Simulation summary

DFT-r2SCAN predicts that the (001) surface of scheelite-type KTcO4 (I41/a) (ending in 2 O over KTc) has an out-of-plane displacement of outer oxygen atoms (positive away from the slab centre) of -0.04 Å.

DFT-r2SCAN gives the (11-2) surface of Y5Ir2O12 (C2/m) (ending in O over IrO4) an out-of-plane displacement of outer oxygen atoms (positive away from the slab centre) of 0.01 Å.

DFT-r2SCAN gives a (010) slab of HoCoGe$_{2}$ (Cmcm) (Ge termination above Ho) an out-of-plane displacement of outer germanium atoms (positive away from the slab centre) of -0.06 Å.

r2SCAN+rVV10 predicts that a (001) slab of ordered In$_{0.5}$Al$_{0.5}$Sb (I-42d) (half a layer of Sb termination above InAl) has an out-of-plane displacement of outer antimony atoms (positive away from the slab centre) of 0.07 Å.

r2SCAN+rVV10 predicts that a (110) slab of ZnInGaSe$_{4}$ (I-4) (half a layer of InSe$_{2}$ termination above Se) has an out-of-plane displacement of outer selenium atoms (positive away from the slab centre) of -0.02 Å and an out-of-plane displacement of outer indium atoms (positive away from the slab centre) of 0.88 Å.

DFT-r2SCAN predicts that a (10-11) slab of LaZn$_{5}$ (P6/mmm) (half a layer of Zn termination above Zn and LaZn$_{2}$) has an out-of-plane displacement of outer zinc atoms (positive away from the slab centre) of -0.20 Å.

r2SCAN+U predicts that a (100) slab of SrFe$_{3}$(P$_{2}$O$_{7}$)$_{2}$ (P2$_{1}$/c) (half a layer of FeO$_{2}$ termination above O) has an out-of-plane displacement of outer oxygen atoms (positive away from the slab centre) of 0.38 Å and an out-of-plane displacement of outer iron atoms (positive away from the slab centre) of -0.34 Å.

r2SCAN+rVV10 gives a (100) slab of ordered CdSnSb$_{0.5}$As$_{1.5}$ (C2) (half a layer of As termination above CdSn) an out-of-plane displacement of outer arsenic atoms (positive away from the slab centre) of 0.07 Å.

DFT-r2SCAN predicts that a (100) slab of AgInS$_{2}$ (Pna2$_{1}$) (AgInS$_{2}$ termination above AgInS$_{2}$ and AgInS$_{2}$) has an out-of-plane displacement of outer indium atoms (positive away from the slab centre) of -0.80 Å and an out-of-plane displacement of outer silver atoms (positive away from the slab centre) of -0.57 Å.

r2SCAN+rVV10 predicts that a (110) slab of Ag$_{2}$Sn$_{3}$Se$_{4}$ (C2/m) (half a layer of Sn termination above Se) has an out-of-plane displacement of outer tin atoms (positive away from the slab centre) of -0.20 Å.

DFT-r2SCAN predicts that a (001) slab of Ca$_{2}$Pd$_{2}$Ga (C2/c) (half a layer of Ga termination above Ca) has an out-of-plane displacement of outer gallium atoms (positive away from the slab centre) of -0.21 Å.

DFT-r2SCAN gives the (001) surface of NdOs2Si2 (I4/mmm) (ending in half a plane of Nd over Si) an out-of-plane displacement of outer neodymium atoms (positive away from the slab centre) of -0.35 Å.

r2SCAN+rVV10 gives a (100) slab of BaMgBiF (P4/nmm) (BaMgBiF termination above BaMgBiF) an out-of-plane displacement of outer barium atoms (positive away from the slab centre) of -0.22 Å, an out-of-plane displacement of outer magnesium atoms (positive away from the slab centre) of -0.09 Å, an out-of-plane displacement of outer bismuth atoms (positive away from the slab centre) of 0.14 Å and an out-of-plane displacement of outer fluorine atoms (positive away from the slab centre) of -0.28 Å.

DFT-r2SCAN predicts that a (110) slab of pyrite-type RhSe$_{2}$ (half a layer of Se termination above RhSe and Se) has an out-of-plane displacement of outer selenium atoms (positive away from the slab centre) of -0.11 Å.

r2SCAN+U gives a (10-10) slab of YCrTeO$_{6}$ (P-31c) (Cr (out of CrTe) termination above half a layer of O, half a layer of O, Te (out of CrTe) and Y$_{2}$O$_{4}$) an out-of-plane displacement of outer chromium atoms (positive away from the slab centre) of -0.25 Å.

DFT-r2SCAN gives a (101) slab of Zr$_{4}$N$_{3}$ (I4/mmm) (half a layer of Zr termination above ZrN) an out-of-plane displacement of outer zirconium atoms (positive away from the slab centre) of -0.11 Å.